Nb2V3Ga (space group P63/mmc) by r2SCAN → Re εr at 633 nm wavelength -2.2, ε2 at 633 nm 27
Y4PdAg (space group F-43m, no. 216) by r2SCAN → Re εr at 633 nm wavelength -0.40, ε2 at 633 nm 21
Rh2ZnGa2 (space group P4/mbm) by r2SCAN → Re εr at 633 nm wavelength 1.4, ε2 at 633 nm 14
CaLaPd4Ga2 (space group P-6m2, no. 187) by r2SCAN → Re εr at 633 nm wavelength -5.1, ε2 at 633 nm 8.2